Calculated properties

Compound; Space group; Case; Method; Remark; Result
MoCoNiSi6; Imm2; -; MACE-MPA-0 (machine-learned potential); -; volume 13.7 Å³/atom
Cd6MgZnS6Se2; Fmm2; +2.4% biaxial strain in the (010) plane; AK13; -; theoretical band gap 2.50 eV
MgBeHg4Se6; P3m1; -; PBEsol; -; formation energy -0.40 eV/atom
Zr2Pt2GaBi; I-42d; -; r²SCAN+D3(BJ)-ATM; -; hole mass (harmonic mean over directions) 0.456 m_e
Zr5TaGe4; P4/m; -2% biaxial strain in the (001) plane; r2SCAN; doubtful: the k-mesh, or the interpolation on it, may be too coarse; density of states within about 0.2 eV of the Fermi level 0.627 states/eV per atom
TaTiAl10; R-3; -1% biaxial strain in the (11-20) plane; MACE-MPA-0 (machine-learned potential); -; volume 15.6 Å³/atom
Zr4PSe5; C2/m; +2.4% biaxial strain in the (001) plane; HSE06; -; theoretical band gap 0.00 eV
La4PdAg3; Pmm2; -; HSE06; without LO-TO splitting; highest zone-center phonon frequency 125 cm-1
niobium disulfide; R-3m; +4.5% uniaxial strain along [1-100], other dimensions held; r²SCAN+D3(BJ); -; "density of states within about 0.2 eV of the Fermi level 0.654 states/eV per atom; mean Fermi velocity 4.190 10⁵ m/s; energy relative to the unstrained cell 18.39 meV/atom; uniaxial stress, positive in tension 6.379 GPa"
tungsten pentoxide; C2/c; -; PET-MAD-S 1.6 (machine-learned potential); -; volume 11.8 Å³/atom
Ni7CuN2; P4/mmm; on the lattice of Mn7CuN2; HSE12s; -; net magnetic moment 0.49 μB/atom
TiSn3SSe7; Pm; -; PBEsol+DMFT; -; "largest lasting moment of a d shell in the paramagnet 0.030 μB; largest instantaneous moment of a d shell 1.434 μB; mass enhancement of the quasiparticles 1.014"
CoPtNi2Cu4; I4mm; -; optB88-vdW; -; net magnetic moment 0.30 μB/atom
AlSiO3; P-31m; -; QSGW; -; theoretical band gap 9.02 eV
Cu2HgSiO4; Pmn21; -; SevenNet-l3i5 (machine-learned potential); without LO-TO splitting; highest zone-center phonon frequency 886 cm-1
ScNbMn2; P4/mmm; -; SevenNet-0 (machine-learned potential); -; lowest optical phonon at the zone centre (negative if imaginary) 95.09 cm⁻¹
NiAg2Cu4; R3m; -; r2SCAN; -; theoretical band gap 0.00 eV
XeC2O4F2; C2/m; at 1.5 GPa; HSE06+D3(BJ); -; theoretical smallest direct gap 4.767 eV
Sn2HfGe3Se12; P1; -; TASK; -; theoretical smallest direct gap 1.988 eV
CuCo3Al2; P4/mmm; -; r2SCAN; doubtful: it relaxed to a cell whose proportions differ from the given one's by over 8%; volume 11.7 Å³/atom
C4H9AsO4S; Pc; -; HSE06+D3; -; "density 1.758 g/cm³; mean distance to the nearest neighbour 1.269 Å; lattice constant a 7.283 Å; lattice constant b 5.235 Å; lattice constant c 13.20 Å; β of the conventional cell 121.1 °"
RbTlAg2Te2; P-3m1; on the lattice of RbKAg2Te2; HSE06; -; theoretical smallest direct gap 1.150 eV
Ca2SnPbAsP; P4mm; +3% biaxial strain in the (001) plane; HISS; -; volume 28.5 Å³/atom
FeCo4Ni2Pd; Pm; -; AM05; -; "density of states within about 0.2 eV of the Fermi level 1.071 states/eV per atom; spin polarisation near the Fermi level -71.90 %; largest spin moment on one atom 2.675 μB"